rhombohedral CrAgSeTe in R3m, -1.5% biaxial strain in the (0001) plane; DFT (PBEsol); DOS within ~0.2 eV of E$_{F}$: 0.442 states/eV per atom; average band velocity magnitude at E$_{F}$: 3.800 10⁵ m/s; degree of spin polarisation around E$_{F}$: 94.50 %; maximum site-projected spin moment: 2.896 Bohr magnetons; strain energy E$_{s}$: 2.547 meV per atom; mean in-plane stress (negative in compression): -0.879 GPa
monoclinic NiCoPt$_{2}$Si$_{4}$ in Pm; DFT (PBEsol); DOS within ~0.2 eV of E$_{F}$: 0.283 states/eV per atom
orthorhombic TiZrSiGe in Pmmm, +3% uniaxial strain along [001]; DFT (PBEsol); DOS within ~0.2 eV of E$_{F}$: 0.538 states/eV per atom; average band velocity magnitude at E$_{F}$: 3.560 10⁵ m/s; strain energy E$_{s}$: 3.143 meV per atom; uniaxial stress σ (positive in tension): 2.336 GPa
Ba2RuSnO6 in P4/mmm; DFT (PBEsol); DOS within ~0.2 eV of E$_{F}$: 0.368 states/eV per atom; degree of spin polarisation around E$_{F}$: -42.45 %; maximum site-projected spin moment: 1.335 Bohr magnetons
tetragonal NbZrPb$_{2}$O$_{6}$ in P4/mmm; AM05; DOS within ~0.2 eV of E$_{F}$: 0.326 states/eV per atom
tetragonal NbTa$_{2}$HfC$_{4}$ in I4/mmm, +2.25% biaxial strain in the (110) plane; DFT-LDA; DOS within ~0.2 eV of E$_{F}$: 0.308 states/eV per atom
cubic InPdLi$_{2}$ in F$\bar{4}$3m; DFT (PBE); DOS within ~0.2 eV of E$_{F}$: 0.378 states/eV per atom; average band velocity magnitude at E$_{F}$: 8.754 10⁵ m/s
rock-salt VC in Fm-3m; SCAN; DOS within ~0.2 eV of E$_{F}$: 0.535 states/eV per atom; average band velocity magnitude at E$_{F}$: 4.916 10⁵ m/s
rhombohedral Sn$_{2}$SiC in R3m; DFT (r2SCAN); DOS within ~0.2 eV of E$_{F}$: 0.185 states/eV per atom; average band velocity magnitude at E$_{F}$: 3.959 10⁵ m/s
hexagonal InZn in P$\bar{6}$m2; DFT (PBE); DOS within ~0.2 eV of E$_{F}$: 0.399 states/eV per atom; average band velocity magnitude at E$_{F}$: 12.69 10⁵ m/s
rhombohedral VTaGe$_{2}$ in R$\bar{3}$m; DFT-LDA (remark: not the ground state); DOS within ~0.2 eV of E$_{F}$: 0.950 states/eV per atom; average band velocity magnitude at E$_{F}$: 2.864 10⁵ m/s; maximum site-projected spin moment: 0.000 Bohr magnetons
trigonal Al$_{2}$Cr$_{2}$MoNbC$_{2}$ in P3m1; DFT (PBEsol); DOS within ~0.2 eV of E$_{F}$: 0.594 states/eV per atom
tetragonal NiCoTiSi$_{6}$ in I4mm; DFT-LDA (remark: doubtful: the k-mesh, or the interpolation on it, may be too coarse); DOS within ~0.2 eV of E$_{F}$: 0.356 states/eV per atom
L10 RhTi; DFT (r2SCAN); DOS within ~0.2 eV of E$_{F}$: 1.134 states/eV per atom; average band velocity magnitude at E$_{F}$: 3.751 10⁵ m/s
tetragonal AuNa$_{2}$ in I4/mcm; DFT (PBEsol) (remark: doubtful); DOS within ~0.2 eV of E$_{F}$: 0.323 states/eV per atom
TaVSe5 in I4mm; RPBE; DOS within ~0.2 eV of E$_{F}$: 0.563 states/eV per atom; degree of spin polarisation around E$_{F}$: 36.44 %; maximum site-projected spin moment: 0.902 Bohr magnetons
monoclinic CoFe$_{6}$ in C2/m, -0.8% biaxial strain in the (001) plane; DFT (PBE); DOS within ~0.2 eV of E$_{F}$: 0.779 states/eV per atom; degree of spin polarisation around E$_{F}$: 23.65 %; maximum site-projected spin moment: 2.459 Bohr magnetons; strain energy E$_{s}$: 1.821 meV per atom; mean in-plane stress (negative in compression): -2.789 GPa
trigonal Ga$_{2}$CO in P3m1; optB86b-vdW; DOS within ~0.2 eV of E$_{F}$: 0.128 states/eV per atom
monoclinic Mo$_{2}$WZrN$_{4}$ in P2/m, at 1.5 GPa; DFT (PBEsol); DOS within ~0.2 eV of E$_{F}$: 0.439 states/eV per atom
TiNbO4 in I-4m2; DFT (r2SCAN); DOS within ~0.2 eV of E$_{F}$: 0.425 states/eV per atom; degree of spin polarisation around E$_{F}$: 78.52 %; maximum site-projected spin moment: 0.506 Bohr magnetons
trigonal MoNb$_{2}$TiN$_{4}$ in P$\bar{3}$m1, -1.5% biaxial strain in the (0001) plane; DFT (PBEsol); DOS within ~0.2 eV of E$_{F}$: 0.371 states/eV per atom; strain energy E$_{s}$: 10.51 meV per atom; mean in-plane stress (negative in compression): -10.94 GPa
InScPI in P4mm, at 1.5 GPa; DFT (r2SCAN); DOS within ~0.2 eV of E$_{F}$: 0.079 states/eV per atom
Bi2AlRuO6 in R3; DFT (PBEsol); DOS within ~0.2 eV of E$_{F}$: 0.479 states/eV per atom; degree of spin polarisation around E$_{F}$: -86.14 %; maximum site-projected spin moment: 0.660 Bohr magnetons
WNbS2Se2 in P-6m2; DFT (PBE); DOS within ~0.2 eV of E$_{F}$: 0.471 states/eV per atom
hexagonal SiPb in P6$_{3}$mc; RPBE; DOS within ~0.2 eV of E$_{F}$: 0.065 states/eV per atom
monoclinic NbMo$_{2}$CN$_{2}$ in Pm, -3.6% biaxial strain in the (001) plane, other dimensions held; DFT (PBE); DOS within ~0.2 eV of E$_{F}$: 0.373 states/eV per atom
tetragonal Ag$_{3}$Li in I4/mmm; DFT (PBEsol); DOS within ~0.2 eV of E$_{F}$: 0.289 states/eV per atom; average band velocity magnitude at E$_{F}$: 10.80 10⁵ m/s
hexagonal LuIn2Bi2As in P-6m2, hexagonal, under an applied pressure of 1 GPa; DFT (PBE); DOS within ~0.2 eV of E$_{F}$: 0.056 states/eV per atom
hexagonal ScB$_{3}$N$_{4}$ in P$\bar{6}$m2; PBE+D2; DOS within ~0.2 eV of E$_{F}$: 0.134 states/eV per atom
HfTi2NiSi4 in Pm, +1.5% biaxial strain in the (100) plane; DFT-LDA; DOS within ~0.2 eV of E$_{F}$: 0.586 states/eV per atom
RuO2 in P42/mnm; DFT (PBE); DOS within ~0.2 eV of E$_{F}$: 0.565 states/eV per atom
Ta4MoWCo2 in P4/mmm, +2.25% biaxial strain in the (110) plane; DFT (PBE); DOS within ~0.2 eV of E$_{F}$: 0.615 states/eV per atom; degree of spin polarisation around E$_{F}$: 52.03 %; maximum site-projected spin moment: 1.125 Bohr magnetons; strain energy E$_{s}$: 17.42 meV per atom; mean in-plane stress (negative in compression): 7.798 GPa